DFT results

Q: What does harmonic transition-state theory on r²SCAN+rVV10//rev-vdW-DF2 give for the transfer of one N(CH3)2 ligand from adsorbed Mo(N(CH3)2)2 to the Mo(321) surface (leaving adsorbed Mo(N(CH3)2)) (remark: the same calculation in rev-vdW-DF2 missed its lab check on barriers)?
A: The log10 k_fwd (s⁻¹) at 200 °C is 8.4, the log10 k_fwd (s⁻¹) at 300 °C is 9.2, the log10 k_fwd (s⁻¹) at 400 °C is 9.7 and the log10 kb (s⁻¹ per site, unit coverages) at 300 °C is 4.9.

Q: What does harmonic transition-state theory on RPBE//rev-vdW-DF2 give for the reaction RuCp(CO)2* → Ru(CO)2* + (Cp)* on Ru(10-15)?
A: The log10 k_fwd (s⁻¹) at 200 °C is 8.0, the log10 k_fwd (s⁻¹) at 300 °C is 8.8, the log10 k_fwd (s⁻¹) at 400 °C is 9.4 and the log10 kb (s⁻¹ per site, unit coverages) at 300 °C is 6.1.